| Formula | Space group | System | Functional | Result |
|---|---|---|---|---|
| Ti2AlN | P6_3/mmc, no. 194 | substitutional Os on the N site | r²SCAN | Bader charge on Os -2.95 e; magnetic moment on the Os atom 0 μB; relaxation volume 24.5 Å³; nearest Os–Ti separation 2.22 angstrom; nearest Os–Al separation 2.71 angstrom |
| rhodium silicide (RhSi) | Pnma, no. 62 | Os(i) migration, axes b < a < c | r²SCAN | Q_B(Os, TS) from Bader charge analysis -1.05 e; magnetic moment of Os at the transition state 0 μB; saddle-point relaxation volume 20.3 Å³; minimum Os-Si distance at the transition state 2.26 angstrom; minimum Os-Rh distance at the transition state 2.53 angstrom |
| copper (Cu) | Fm-3m, no. 225 | Os diffusing by the vacancy mechanism, on Cu's site, paired with a vacancy of Cu | r²SCAN | Q_B(Os, TS) from Bader charge analysis -0.29 e; magnetic moment of Os at the transition state 0 μB; saddle-point relaxation volume -0.2 Å³; minimum Os-Cu distance at the transition state 2.41 angstrom |
| tungsten (W) | Im-3m, no. 229 | substitutional Os atom | r²SCAN | Bader charge on Os -1.16 e; magnetic moment on the Os atom 0 μB; relaxation volume -1.7 Å³; nearest Os–W separation 2.75 angstrom |
| IrAl | Pm-3m, no. 221 | Os diffusing by the vacancy mechanism, on Ir's site, paired with a vacancy of Ir | r²SCAN | Bader charge on Os in the most stable configuration -2.40 e; local magnetic moment on Os in the most stable configuration 0 μB; ΔV_rel (ground state) -6.3 Å³; shortest Os–Al interatomic distance in the most stable configuration 2.57 angstrom; shortest Os–Ir interatomic distance in the most stable configuration 3.00 angstrom |